Simulation summary

AlHf2B6 (P6/mmm) was studied in PBEsol, where its electronic density of states near the Fermi level (within about 0.2 eV) equals 0.141 states/eV per atom, its Hill shear modulus equals 193.8 GPa, its polycrystalline Young's modulus (Hill) equals 458.4 GPa, its elastic stiffness c11 equals 550.3 GPa, its elastic stiffness c12 equals 106.8 GPa and its elastic stiffness c13 equals 122.1 GPa.

Within WC, the Al5W2(100) surface (P4/mbm) (slab thickness = 4.6 Å) is found to have an electronic density of states near the Fermi level (within about 0.2 eV) of 0.704 states/eV per atom.

Within HSE06, FeN2 (Pnnm) is found to have an electronic density of states near the Fermi level (within about 0.2 eV) of 0.149 states/eV per atom.

Within PBEsol, the Sn3Ni3Au(010) surface (Cm) (slab thickness = 8.0 Å) is found to have an electronic density of states near the Fermi level (within about 0.2 eV) of 0.632 states/eV per atom.

Within r²SCAN, the Nb2TiC(10-10) surface (P63/mmc) (slab thickness = 8.0 Å) is found to have an electronic density of states near the Fermi level (within about 0.2 eV) of 1.123 states/eV per atom.

Within r2SCAN-L, InCaF6 (Fm-3m) is found to have an electronic density of states near the Fermi level (within about 0.2 eV) of 1.737 states/eV per atom.

Within r2SCAN+D3(BJ)+SOC, the (11-20) surface of Mg2YAs2 (P-3m1) (10.7 Å film) is found to have an electronic density of states near the Fermi level (within about 0.2 eV) of 0.449 states/eV per atom.

the Ir4TiSc3(110) surface (P4/mmm) (slab thickness = 4.4 Å) was studied in BLYP, where its electronic density of states near the Fermi level (within about 0.2 eV) equals 0.540 states/eV per atom.

Within r2SCAN+rVV10, Ni5GeS2 (I4/mmm) is found to have an electronic density of states near the Fermi level (within about 0.2 eV) of 0.619 states/eV per atom.

The (010) surface of PdIn2 (Fddd) (12.3 Å film) was studied in vdW-DF3-opt2, where its electronic density of states near the Fermi level (within about 0.2 eV) equals 0.455 states/eV per atom.

The (101) surface of SrCa2Zn3 (P4/mmm) (10.5 Å film) was studied in r2SCAN+rVV10, where its electronic density of states near the Fermi level (within about 0.2 eV) equals 0.549 states/eV per atom.

Within HISS, the ZnNi4(10-11) surface (R-3m) (slab thickness = 6.5 Å) (remark: doubtful: the cells may be in different spin or electronic states, so their differences needn't come from the stated change) is found to have an electronic density of states near the Fermi level (within about 0.2 eV) of 0.244 states/eV per atom, a spin polarization around the Fermi energy of -2.38 % and a largest local spin magnetic moment μ_spin of 0.963 Bohr magnetons.

Within r²SCAN, the (10-10) surface of PdAuSb2 (P-3m1) (3.7 Å film) is found to have an electronic density of states near the Fermi level (within about 0.2 eV) of 0.225 states/eV per atom.

the HfSc5N6(010) surface (C2/m) (slab thickness = 4.7 Å) was studied in r2SCAN+SOC, where its electronic density of states near the Fermi level (within about 0.2 eV) equals 0.223 states/eV per atom.

the NiIr4(10-11) surface (R-3m) (slab thickness = 4.6 Å) was studied in r²SCAN, where its electronic density of states near the Fermi level (within about 0.2 eV) equals 1.633 states/eV per atom.

the BiAu(10-10) surface (P63/mmc) (slab thickness = 4.0 Å) was studied in PBEsol, where its electronic density of states near the Fermi level (within about 0.2 eV) equals 0.279 states/eV per atom.